DFT results

Task: estimate the DFT-r2SCAN result for a free-standing 0.83 nm diameter [2-1-10] nanowire of MoP in P-6m2 (12 atoms per repeat, as Mo6P6) (remark: this method missed its lab check on elements' work functions; magnetic here, unlike the bulk, perhaps spuriously).
Answer: Φ 4.20 eV

Q: What does r²SCAN ΔSCF give for an O atom (neighbours Ga at 1.80 Å (which has 3 O), Ga at 1.96 Å (4 O), Zn at 2.13 Å (5 O); 2.98 Å from the defect) at an O vacancy holding one H (charge -1; as H on metal; the missing O was bonded to 2 In, 1 Ga and 1 Zn; nearest metals Zn at 1.9 Å, Ga at 2.0 Å, In at 2.6 Å, In at 2.8 Å and Ga at 3.2 Å) in low-density amorphous InGaZnO₄ (5.53 g/cm³) (remark: not checked against measurements; a learned potential made the glass; metals trap two of the electrons, and in HSE06 such forms are almost never as stable as charge +1; without the cell's charged background, about 0.2 eV higher per unit of positive charge)?
A: The O 1s XPS binding energy shift vs. the mean over O atoms in the defect-free film is -0.30 eV.

Task: estimate the r²SCAN+rVV10//rev-vdW-DF2 result for the reaction AlH(Cp)* → Al(Cp)* + H* on Al-terminated γ-TiAl(110) (remark: the same calculation in rev-vdW-DF2 missed its lab check; the slab's lower magnetic state isn't used).
Answer: barrier height from the adsorbed reactant to the transition state 0.56 eV

Task: estimate the rev-vdW-DF2//r²SCAN+rVV10 result for the reaction OH(surface) + HCl(g) → Cl(surface) + H2O(g) on a-HfO₂ surface after ligand exchange of 6.7 OH/nm² by Cl, starting from 6.7 OH/nm² (1.20 nm² cell) (remark: not checked against measurements; a rebuilt layer, which a real surface needn't reach; one patch of a glass that a learned potential made).
Answer: average ΔE of reaction over the coverage range from zero to the present coverage -0.07 eV and avg. reaction energy, initial coverage 5.0 nm⁻², final coverage as stated 0.41 eV

Task: estimate the r²SCAN-D4/SMD//B3LYP-D4 with 12 explicit outer waters result for the ligand substitution [Fe(H₂O)₆]²⁺ + C₂H₈N₂ ⇄ [Fe(C₂H₈N₂)(H₂O)₄]²⁺ + 2 H₂O in aqueous medium (ligand, in any protonation state: ethylenediamine) (remark: the same calculation in ωB97M-V/SMD missed its lab check; the method's mean absolute error on like measurements is 1.9 log units; a structure keeps a stray imaginary mode).
Answer: binding constant expressed as log10 K at 25 °C 8.2

Q: What does RPBE//rev-vdW-DF2 give for the reaction MoH2(Cp)* → MoH(Cp)* + H* on Mo/N-terminated β-Mo2N(001) (remark: this method puts whole depositions too far uphill)?
A: The ΔrE for separately adsorbed species is 0.27 eV.

Task: estimate the PW6B95-D3(BJ)//ωB97X-D3(BJ) result for VCl₄ + Al(CH₃)₃ → V(CH₃)Cl₃ + Al(CH₃)₂Cl (gas-phase ligand exchange) (remark: not checked against measurements).
Answer: heat of reaction ΔH at 298 K -48.3 kJ mol⁻¹

Task: estimate the B2GP-PLYP-D3(BJ)//ωB97X-D3(BJ) result for the gas-phase dissociative ionization e⁻ + AlH3(SMe2) → AlH3⁺ + Me2S + 2 e⁻ (remark: not checked against measurements).
Answer: 0 K thermochemical limit for the reaction 11.21 eV

Task: estimate the ωB97M-V//r²SCAN+rVV10 result for H2Se adsorbed on α-quartz SiO2(0001) with 9.7 geminal silanols per nm² (coverage 0.70 per nm², intact) (remark: the same calculation in r2SCAN+rVV10 missed its lab check).
Answer: binding energy to the surface (negative if bound) -0.27 eV

Q: What does DFT-r2SCAN give for a Ga atom (bonded to 4 O at 1.82 to 1.87 Å) in amorphous multicomponent oxide with In, Ga and Zn cations in a mole ratio of 2:2:1 (defect-free, quenched sample 7) (remark: such values missed their lab check; a learned potential made the glass; the sign means little, as η is near 1)?
A: The NQCC C_Q for Ga-71 is 9.6 MHz and the asymmetry parameter of the nuclear quadrupole interaction is 0.95.

Task: estimate the rev-vdW-DF2//r²SCAN+rVV10 result for a full inhibitor layer of butylamine (bound by BuNH2 → C4H10N* + ½ H2) on bare W(110) slab (1.48 nm² cell, 6.1 molecules per nm²) (remark: r2SCAN+rVV10 missed its lab check on layers' densities and losses; this form may be reached only by further steps).
Answer: mean per-molecule reaction energy (ΔE) -1.48 eV and ΔEr of re-attaching the weakest-held molecule -0.93 eV

Task: estimate the DFT-r2SCAN result for vacancy-trapped boron in rhodium in Fm3̄m (vacancies in equilibrium, under 1 bar each of B2H6 and H2, if no compound forms) (remark: not checked against measurements).
Answer: log₁₀ ceq (dissolved B atoms per host atom, T = 100 °C) -6.1

Q: What does B2GP-PLYP-D3(BJ)//ωB97X-D3(BJ) give for the splitting of a free WSCl₄ molecule into neutral WCl₄ and S fragments (remark: not checked against measurements)?
A: The ΔE_diss(0 K) is 4.45 eV.

Task: estimate the r²SCAN+rVV10//rev-vdW-DF2 result for the NHNH adsorbate on an ε-TaN(101̄1) slab with N termination (remark: the same calculation in rev-vdW-DF2 missed its lab check).
Answer: ΔE_ads (negative for stable adsorption) -4.93 eV and E_f (vs. NH₃(g), H₂(g)) -1.35 eV

Task: estimate the transition-state theory on rev-vdW-DF2//r²SCAN+rVV10 result for MoCl5 adsorbed on a full inhibitor layer of aniline (bound by aniline → C6H6N* + ½ H2; 4.3 per nm²), less one molecule per cell, on bare NiAl(110) (0.92 nm² cell, gas at 10 Pa) (remark: not checked against measurements; the inhibitors move aside, over an unknown barrier; with estimated vibrations).
Answer: log10 of the equilibrium fractional coverage by the intact molecule at 400 °C, ignoring reactions -0.1

Task: estimate the a collision-limit estimate on r²SCAN-D4//PBE0-D3(BJ) with Lindemann falloff result for the gas-phase reaction Al(CH3)F2 → AlF2 + CH3 (remark: not checked against measurements).
Answer: log10 of an upper bound on the rate constant in s⁻¹ at 300 °C, in 100 Pa of N₂ -12.9

Task: estimate the DFT-r2SCAN result for an O atom (bonded to 3 Ga at 1.84 to 1.94 Å) (the higher in coupling of 2 such) in amorphous-phase Ga₂O₃ (defect-free, quenched sample 4) (remark: such values missed their lab check; a learned potential made the glass).
Answer: ¹⁷O C_Q 5.70 MHz and asymmetry parameter of the nuclear quadrupole interaction 0.24

Q: What does r²SCAN + T-matrix and Boltzmann transport give for interstitial zinc in carbon in Fd3̄m (neutral, 1e20 defects/cm³) (remark: this method missed its lab check)?
A: The mean defect-induced phonon scattering rate at 4 THz is 3.0 ns⁻¹, the mean defect-induced phonon scattering rate at 6 THz is 64 ns⁻¹, the mean defect-induced phonon scattering rate at 8 THz is 610 ns⁻¹, the mean defect-induced phonon scattering rate at 12 THz is 190 ns⁻¹, the mean defect-induced phonon scattering rate at 16 THz is 200 ns⁻¹ and the mean defect-induced phonon scattering rate at 24 THz is 160 ns⁻¹.

Q: What does r²SCAN+rVV10//rev-vdW-DF2 give for the reaction AlH(CH3)I* → Al(CH3)I* + H* on Al/Sc-terminated Al3Sc(111) (remark: this method puts whole depositions too far uphill)?
A: The ΔrE for separately adsorbed species is -0.38 eV.

Task: estimate the r²SCAN+rVV10//rev-vdW-DF2 result for *HCN → *CH + *N on the Al/Ir-terminated IrAl(110) facet (remark: the same calculation in rev-vdW-DF2 missed its lab check).
Answer: barrier height from the adsorbed reactant to the transition state 1.58 eV and transition-state energy referenced to the vapour-phase reactant 0.03 eV

Q: What does optB88-vdW//rev-vdW-DF2 give for *CH₂NHCHC → *CHNHCHC + *H over Ni(111) (remark: not checked against measurements)?
A: The ΔrE for separately adsorbed species is -0.16 eV.

Q: What does PBEsol ΔSCF on r²SCAN+rVV10 geometries give for a surface Al atom (bonded to 6 Ru and 3 Al, and to 2 C of the adsorbate; 0.3 Å below the adsorbate-free surface's top heavy atom) beside reacted thiophene (rearranged) on clean RuAl(110) (coverage 1.00 per nm²) (remark: its lab check passed, but had no case like this; its calibration, in a metal, may not carry over; other products may be lower)?
A: The aluminum 2p3/2 electron binding energy below the Fermi level after calibration against a single experimental peak is 72.00 eV.

Task: estimate the rev-vdW-DF2 result for CH₂CNC on CN-precovered Ru(0001) (3.9 CN/nm²) (1.02 nm² cell) (remark: the layer rearranges into a higher form than its reference, and a lower one may exist).
Answer: nearest-neighbour C_ads–Ru_surf distance 1.98 angstrom, nearest-neighbour N_ads–Ru_surf distance 2.19 angstrom, d_max(C-N) within the adsorbate 1.40 angstrom, length of the C–C bond in the adsorbed state 1.44 angstrom and d_max(C-H) within the adsorbate 1.10 angstrom

Task: estimate the RPBE//rev-vdW-DF2 result for the reaction Si3H8* → SiH3SiH2* + SiH3* on Si-terminated C54-TiSi2(111) precovered with 10.3 Cl per nm² (1.36 nm² cell) (remark: the layer has a lower arrangement that the search missed; the saddle has no imaginary mode on a rigid slab; the surface itself rearranges; counts from the reactant's rearranged layer; the top may be too high, as its layer is in a higher form than the reactant's; may include a further rebuilding of the surface; it binds differently on the clean surface).
Answer: transition-state destabilisation relative to the clean surface, both energies referenced to the gas (positive = less stable) 2.87 eV

Task: estimate the r²SCAN-D4/SMD//B3LYP-D4 result for Si-C cleavage by HF(aq) in Si(OH)₂F-CH₂SiH₃ (cluster model for SiC or SiCO) (3 further explicit waters, etchant at 1 mol/L, direct path with no adduct) (remark: this method missed its lab check).
Answer: activation free energy at 25 °C (largest rise from the reactants or any earlier minimum) 138.7 kJ mol⁻¹ and common logarithm of the transition-state theory (TST) rate per bond per second in 1 molar etchant at 25 °C -11.5

Task: estimate the r²SCAN+rVV10 on rev-vdW-DF2 geometries result for an ordered monolayer of the alkyne C12H5F17 (R-C≡CH → RCC* + ½ H2, R = 1H,1H,2H,2H-perfluorodecyl) on unmodified molybdenum (110) (remark: this kind of calculation missed its lab check).
Answer: molecular areal density of lowest energy per molecule (candidates 2.38, 2.86 and 3.58) 3.58 molecules/nm²

Task: estimate the DFT-PBEsol result for ZrO₂:(Y,Ta) in the polar Pca2₁ phase, on 6.25% and 6.25% of cation sites respectively (stress-free, one quasi-random Zr28Y2Ta2O64 cell, uniform polarization reversal with the polar and spacer layers swapping roles) (remark: not checked against measurements).
Answer: reaction energy of polarization switching, E_final − E_initial, without dopant rearrangement -1.7 meV per formula unit and half of the polarisation reversal 2P_s along the c-axis 53.9 μC/cm²

Q: What does r²SCAN+rVV10 give for H2 adsorbed on a full inhibitor layer of benzotriazole (bound by benzotriazole + OH* → C6H4N3* + H2O; 3.6 per nm²) on amorphous Al₂O₃ surface bearing 7.2 OH groups per nm² (1.11 nm² cell) (remark: includes a surface proton's move; one patch of a glass that a learned potential made; the slab has a lower form)?
A: The d_min(H_molecule–O_surface) is 2.58 angstrom and the Bader charge of the adsorbate is 0.00 e.

Task: estimate the HSE06-D3//r²SCAN+rVV10 result for Br₂ on Si(100)(2×1) with a single OH and a single H on each dimer, the OH groups aligned on one side of the row (coverage 0.85 per nm², intact) (remark: not checked against measurements; at best metastable, as a reacted form is lower in r2SCAN+rVV10).
Answer: binding energy to the surface (negative if bound) -0.48 eV

Q: What does RPBE on rescaled r²SCAN geometries give for an unsupported (111) film with a thickness of 0.24 nm, made of silver in Fm3̄m (1 atomic layer)?
A: The Fermi-level DOS per atom is 0.271 states/(eV atom).

Task: estimate the DFT-r2SCAN result for the fluorine-on-oxygen substitutional defect in amorphous indium-gallium-zinc oxide (In:Ga:Zn molar ratio of 1:4:1) (at an O site originally bonded to Ga at 1.80 Å, Ga at 1.81 Å, Ga at 2.03 Å) (remark: a learned potential made the glass; not checked against measurements; one site in one model; the ion has left its site, so it's more like an interstitial near a neutral vacancy).
Answer: (−/+) level's depth below the conduction band minimum -0.58 eV

Task: estimate the transition-state theory on r²SCAN-D4//PBE0-D3(BJ) with Lindemann falloff result for the gas-phase reaction Rh(MeCp)(chd) → Rh(cyclo[CH2CHCHCHCHCH]) + MeCpH (MeCpH: 1-methylcyclopentadiene, chd: 1,3-cyclohexadiene) (remark: the same calculation in ωB97M-V missed its lab check on main-group rates; the saddle lies below the separated products; a ground state's spin is unsure).
Answer: log10 of the first-order rate constant in s⁻¹ at 300 °C under 100 Pa of N₂ -12.2